DFT results

## Ba2 O3 Pd1 (Immm, #71)
r²SCANh results
net spin moment: 0.0 μB/atom

## MgZnS2 (Pmc21)
the Wannier-Mott model (on r²SCAN's masses and permittivity) results
calculated exciton binding energy E_b accounted for in the optical band gap: 0.12 eV

## Au1 Li3 S2 (Ibam, #72)
r2SCAN results
net spin moment: 0.0 μB/atom

## Al8 Fe4 Mo1 (I4/mmm, #139)
r2SCAN results
density: 5.00 g/cm^3
cohesion energy: 4.31 eV atom⁻¹
density of states at the Fermi level: 0.417 per eV per atom

## Ga3 Hf1 Ni4 (P4/mmm, #123)
r2SCAN results
shear modulus μ: 56 GPa
modulus of elasticity: 153 GPa

## F6 Sc1 Zr1 (Fm-3m, #225)
PBE results
V/N: 18 Å3/atom

## In1 S1 (R-3m, #166)
HSE06 results
calculated smallest direct gap: 1.38 eV
measured: In1 S1 (β, orthorhombic): smallest direct gap = 2.58 eV

## γ-MnO(OH) (P21/c)
r²SCAN+U+rVV10 results
formation energy per atom: -1.7 eV atom⁻¹
measured: formation enthalpy = -577 kJ/mol, or -1.5 eV/atom (monoclinic, 298 K)

## NaNiAsO4 (R-3)
r²SCAN+U results
density: 3.91 g/cm^3
decomposition energy ΔE_d (compound minus competing phases): -9 meV atom⁻¹

## ZrMnCoNi (F-43m)
r2SCAN results
density: 7.54 g/cm^3
cohesion energy: 4.89 eV atom⁻¹
density of states at the Fermi level: 0.488 per eV per atom

## Cu5 Eu1 Li3 (R32, #155)
r2SCAN results
V/N: 16 Å3/atom

## CaFe4Au3O12 (Im-3)
r²SCAN+U results
net spin moment: 0.0 μB/atom

## spinel Y2CdS4
HSE06 results
calculated smallest direct gap: 2.11 eV

## Cr1 O2 Sr1 (I-42d, #122)
r2SCAN results
calculated VBM–CBM gap: 0.9 eV

## Ba1 Na4 O3 (P3m1, #156)
r2SCAN results
V/N: 17 Å3/atom

## Mn1 Sc2 Si2 (P4/mbm, #127)
r2SCAN results
V/N: 17 Å3/atom

## Cs2AgRhCl6 (Fm-3m)
r2SCAN results
V/N: 26 Å3/atom

## Y2MgGa2 (P4/mbm)
r2SCAN results
V/N: 23 Å3/atom

## Au2 Ba1 S4 Si1 (C2221, #20)
HSEsol results
calculated smallest direct gap: 2.36 eV
calculated E_g^SOC: 1.60 eV
density: 6.07 g/cm^3
decomposition energy ΔE_d (compound minus competing phases): 8 meV atom⁻¹

## Cl1 Pd1 Se1 (C2/m, #12)
HSE06 results
calculated VBM–CBM gap: 1.6 eV

## Ba3 O7 Pd2 (I4/mmm, #139)
r2SCAN results
shear modulus μ: 55 GPa
modulus of elasticity: 144 GPa

## B2 H1 Nb2 Rh1 (P4/mbm, #127)
r2SCAN results
net spin moment: 0.0 μB/atom

## Be11 C4 N2 (Pm, #6)
r²SCAN+rVV10 results
density: 2.44 g/cm^3
cohesion energy: 5.42 eV atom⁻¹

## F6 Mn1 Zn1 (R-3, #148)
r²SCAN+U results
calculated smallest direct gap: 3.18 eV

## LaI (R-3m)
r2SCAN results
density: 5.15 g/cm^3
cohesion energy: 3.78 eV atom⁻¹
density of states at the Fermi level: 0.26 per eV per atom

## Bi2 Br1 Gd1 O4 (P4/mmm, #123)
r2SCAN results
shear modulus μ: 40 GPa
modulus of elasticity: 101 GPa

## Ba1 Ga1 Ge5 (I-4m2, #119)
r2SCAN results
density: 5.42 g/cm^3
cohesion energy: 3.65 eV atom⁻¹
density of states at the Fermi level: 0.334 per eV per atom

## CeCo2Si2 (I4/mmm)
r2SCAN results
density: 6.84 g/cm^3
decomposition energy ΔE_d (compound minus competing phases): -75 meV atom⁻¹
cohesion energy: 5.25 eV atom⁻¹
density of states at the Fermi level: 0.86 per eV per atom

## Ba1 Mn4 O12 Sr3 (P-6m2, #187)
PBEsol+DMFT at 600 K, paramagnetic results
largest DMFT instantaneous local moment m_inst along the spin quantisation axis: 3.13 μB
max. long-lived local moment m_z (DMFT, PM phase): 2.9 μB
calculated energy gap of the paramagnetic state from dynamical mean-field theory: 2.2 eV

## NaCaBi (F-43m)
r²SCAN+rVV10 results
V/N: 34 Å3/atom

## Ag1 Cl6 Nb1 (R3, #146)
vdW-DF-cx results
density: 3.39 g/cm^3
decomposition energy ΔE_d (compound minus competing phases): 11 meV atom⁻¹

## Ga2 Ti1 Zr1 (P4/mmm, #123)
r2SCAN results
V/N: 17 Å3/atom